HSE06 hybrid DFT run on SrRh2Zn (R-3m, no. 166) (remark: doubtful: it includes the strain energy of another functional's geometry) finished: formation enthalpy = -0.39 eV/atom
HSE06 hybrid DFT run on Ag4Si (P-421c) (remark: doubtful: it includes the strain energy of another functional's geometry) finished: formation enthalpy = 0.11 eV/atom